{"formula": "GdKCs₂At₆", "sg": "Fm-3m, No. 225", "xc": "r2SCAN+rVV10", "mean atomic volume [Å³/atom]": 53.4}
{"formula": "TbCsTe₂", "sg": "P6₃/mmc, No. 194", "xc": "r2SCAN+rVV10", "mean atomic volume [Å³/atom]": 38.9}
{"formula": "Zn₂K₂Te₂S", "sg": "C2/m, No. 12", "xc": "r2SCAN+rVV10", "mean atomic volume [Å³/atom]": 29.0}
{"formula": "SnSrTl₂Cl₆", "sg": "R3, No. 146", "xc": "r2SCAN+rVV10", "mean atomic volume [Å³/atom]": 31.4}
{"formula": "Sr₃O₂F", "sg": "Cmcm, No. 63", "xc": "r2SCAN", "mean atomic volume [Å³/atom]": 22.8}
{"formula": "Rh₂YCa", "sg": "P4/mmm, No. 123", "xc": "r2SCAN", "mean atomic volume [Å³/atom]": 19.9}
{"formula": "Ba3RhIn", "sg": "C2/m", "xc": "r2SCAN", "mean atomic volume [Å³/atom]": 39.4}
{"formula": "CdBaCs₂Cl₆", "sg": "Fm-3m, No. 225", "xc": "r2SCAN+rVV10", "mean atomic volume [Å³/atom]": 34.2}
{"formula": "Ag2PuBr8", "sg": "C2/m", "xc": "r2SCAN+rVV10", "mean atomic volume [Å³/atom]": 33.2}
{"formula": "AuAg₃Sr", "sg": "Cmcm, No. 63", "xc": "r2SCAN", "mean atomic volume [Å³/atom]": 22.9}
{"formula": "Co₂K₂Cl₇", "sg": "P2₁, No. 4", "xc": "r2SCAN+U+rVV10", "mean atomic volume [Å³/atom]": 26.8}
{"formula": "Np₂Cs₃Br₉", "sg": "R-3c, No. 167", "xc": "r2SCAN+U", "mean atomic volume [Å³/atom]": 39.7}
{"formula": "Ga₄Pd₂RhBa", "sg": "R-3m, No. 166", "xc": "r2SCAN", "mean atomic volume [Å³/atom]": 19.3}
{"formula": "Zn₃CaSi", "sg": "Imma, No. 74", "xc": "r2SCAN", "mean atomic volume [Å³/atom]": 18.2}
{"formula": "Tl3AgBe2F8", "sg": "P-3m1", "xc": "r2SCAN", "mean atomic volume [Å³/atom]": 15.5}
{"formula": "NiMg₃", "sg": "P4₂/mnm, No. 136", "xc": "r2SCAN", "mean atomic volume [Å³/atom]": 19.6}